Crystal; Symmetry; System; Theory; Result
Mg₂Y₃Al; P3̄m1, #164; in the Mg₂Y₃In lattice; WC; DOS within ~0.2 eV of EF 0.979 states/eV per atom
TaZnGa₂; P4/mmm, #123; in the TaZnAl₂ lattice; HSE06 hybrid DFT; DOS within ~0.2 eV of EF 0.458 states/eV per atom
Nb2Co4Al3; P-3m1; -; GGA-PBEsol; "DOS within ~0.2 eV of EF 0.676 states/eV per atom; spin polarization around the Fermi energy 25.17 %; largest atomic spin magnetic moment 0.916 μB; magnetocrystalline anisotropy energy (positive for an easy axis) -0.023 meV per atom; magnetocrystalline anisotropy constant K (K > 0 for an easy axis) -0.280 MJ/m³; orbital magnetic moment of the most magnetic element 0.026 μB"
CuNi₂AuIn₂; Cmmm, #65; uniaxially strained by +3% along [001]; SCAN+rVV10; DOS within ~0.2 eV of EF 0.607 states/eV per atom